Within r2SCAN+rVV10, CsYCdTe3 (Cmcm) (at 300 K) is found to have a phonon frequency below which 50% of the heat is carried for a grain size of 100 nm of 37 cm-1 and a phonon frequency below which 90% of the heat is carried for a grain size of 100 nm of 131 cm-1.
W3Mo (I4/mmm) was studied in PBEsol+SOC, where its unscreened plasma energy ħω_pl equals 7.0 eV, its rms electron speed at EF equals 0.82 ×10⁶ m/s, its N(EF) for both spins equals 0.44 per eV per atom, its electron–phonon coupling constant λ equals 0.29, its transport electron-phonon coupling constant equals 0.27 and its phonon energy at which the cumulative transport electron-phonon coupling reaches half its total equals 21 meV.